Computed values

Rb3MnF6 [P-1] by PBE+U → net magnetic moment μ 0.40 μ_B/atom
AgCo₂ [P3̄m1] by vdW-DF-cx → net magnetic moment μ 1.10 μ_B/atom
ZrVS₄ [P6̄m2] by HSE03 (remark: doubtful) → net magnetic moment μ 0.18 μ_B/atom
C15 ZrMn₂ by DFT-r2SCAN → net magnetic moment μ 0.88 μ_B/atom